DFT results

When Fe2Sr3O8 (C2/m) is calculated with r²SCAN, the energy above the ground-state hull is 59 meV per atom, the cohesive energy Ec is 5.07 eV per atom and the theoretical density is 4.69 g/cm³.
When a (100)-oriented surface of SnS2 (Fd-3m) (SnS2-terminated, with SnS2 beneath) is calculated with r²SCAN, the ESS − EV (filled surface states) is 0.56 eV and the isotropic surface stress f (tensile positive) is 0.7 N/m.
We ran r²SCAN+rVV10 on MnBaC (P4/nmm) and found that its E_form is -0.05 eV per atom.
We ran r²SCAN with HSE06 band edges on a silver vacancy (V_Ag) in SnZnAg2S4 (I-4) (growth environment most conducive to this defect, lattice site 2c (0, 0.5, 0.25)) and found that its formation energy with the Fermi level at midgap is 0.52 eV.
We ran HSE06 on a (001)-oriented surface of HfSe2S (P21/m) (terminated by 2 Se, with Hf beneath, from the bulk band edges) and found that its ionization potential is 6.05 eV.
We ran r²SCAN on the (201) surface of Mg2Te3O8 (C2/c) (ending in Te (out of MgTe) over O, O, O, O, Mg (out of MgTe), Te, MgTe, O, O, O, O, O, O, O, O, MgTe and Te, from the bulk band edges) and found that its ionization potential is 6.38 eV.
We ran r²SCAN on a self-trapped hole in La3CuGeS7 (P63) and found that its self-trapping energy is 0.15 eV, its height of the level above the top of the valence band is 0.43 eV and its lattice distortion energy is 0.28 eV.
We ran r²SCAN on the (110) surface of La2Fe2O7 (Fd-3m) (ending in half a plane of O over half a plane of LaFe, half a plane of O and LaFeO3) and found that its atom-projected moment m of the Fe atoms closest to the surface is 2.85 μ_B.
When a nitrogen atom occupying an oxygen lattice site (N_O) in orthorhombic ZrSrO3 (Pnma) (8d: 0.21, 0.54, 0.71) is calculated with r²SCAN with HSE06 band edges (remark: further charges may be stable), the (+3/+2) triple donor level above the valence band is 1.38 eV, the (+3/+2) triple donor level below the conduction band is 3.93 eV, the (+2/0) transition level above the valence band is 1.85 eV, the (+2/0) transition level below the conduction band is 3.46 eV, the (0/-1) acceptor level above the valence band is 2.15 eV and the (0/-1) acceptor level below the conduction band is 3.16 eV.
When Ti7Al2O15 (C2/m) is calculated with r²SCAN, the total magnetic moment per atom is 0.13 μB/atom.
We ran r²SCAN on a (11-21)-oriented surface of Ba3P6O6N8 (P-3) (N-terminated, with P beneath) and found that its E_CBM − ESS (lowest unoccupied surface state) is 0.56 eV and its isotropic surface stress f (tensile positive) is 3.0 N/m.
When interstitial Te in Mg4TeSe3 (R3m) is calculated with r²SCAN+rVV10 with HSE06 band edges (remark: further charges may be stable), the (0/-1) acceptor level above the valence band is 2.23 eV and the (0/-1) acceptor level below the conduction band is 0.23 eV.